{"compound": "WZnAl2", "space_group": "I-4m2", "method": "PET-MAD-S 1.6 (machine-learned potential)", "C44 [GPa]": 102.2, "Poisson's ratio from the Hill-averaged bulk and shear moduli": 0.234, "longitudinal sound speed in the polycrystalline material [km s⁻¹]": 5.833, "S-wave velocity of the polycrystalline material [km s⁻¹]": 3.438, "θ_D from elastic constants [K]": 464.6}
{"compound": "LaRuIrB2", "space_group": "I-4m2", "method": "PET-OMat-S (machine-learned potential)", "C44 [GPa]": 37.69, "Poisson's ratio from the Hill-averaged bulk and shear moduli": 0.260, "longitudinal sound speed in the polycrystalline material [km s⁻¹]": 4.840, "S-wave velocity of the polycrystalline material [km s⁻¹]": 2.759, "θ_D from elastic constants [K]": 363.0}
{"compound": "Ti3Ni13", "space_group": "P-6m2", "method": "MEAM (force field)", "C44 [GPa]": 74.21, "Poisson's ratio from the Hill-averaged bulk and shear moduli": 0.295}
{"compound": "CsHBr2", "space_group": "I4/mcm", "method": "WC", "C44 [GPa]": 5.51, "maximum zone-centre vibrational frequency of the computational cell [cm⁻¹]": 1133, "Poisson's ratio from the Hill-averaged bulk and shear moduli": 0.297, "longitudinal sound speed in the polycrystalline material [km s⁻¹]": 2.306, "S-wave velocity of the polycrystalline material [km s⁻¹]": 1.239, "θ_D from elastic constants [K]": 128.1}